First-principles data

| compound | symmetry | system | functional | remark | result |
|---|---|---|---|---|---|
| chalcopyrite ZnGeAs2 | I-42d | Ti substituting for Zn, 1 in 8 | DD-PBE0 | doubtful: the moment doesn't fit the electron count, so bands are partly filled on this k-mesh | computed energy separation between the highest filled and lowest empty states 0.000 eV; net spin magnetization integrated over the cell 1.75 μB; largest on-site spin moment 1.122 μB |
| WMo₆ | I4/mmm, no. 139 | (101)-oriented surface, 9.3 Å film | hybrid DFT (HSE06) | - | work function 3.66 eV |
| Cu17In2 | R-3m | Ni substituting for Cu (14-fold site), 1 in 34 | BEEF-vdW | doubtful: it includes the strain energy of another functional's geometry | substitution energy 0.02 eV |
| CuCdAlTe3 | Cm | (010) surface, 8.7 Å film | SOGGA | - | computed direct gap E_g,dir 1.304 eV |